Calculated properties

## monoclinic ZrVSe₄ (Pc)
r2SCAN results
net spin moment: 0.2 μB per atom